First-principles data

r2SCAN+rVV10 run on amorphous Al2SiO5, reaction Al-O + H2 → Al-H + H-O of one molecule with one Al-O bond, at one 1.7 Å bond picked for a low transition state and for a low product, with the attacked Al bonded to 4 O, and the leaving O to 2 Al at an angle of 126° to the bond, at the transition state (remark: a learned potential made the glass; other bonds change too; the attacked bond doesn't fully break) finished: Bader charge on the attacked Al atom = 2.49 e, net Bader charge on the departing O = -1.52 e, Bader charge of the molecule-derived attacking H = -0.56 e, Bader charge on the transferred H atom = 0.46 e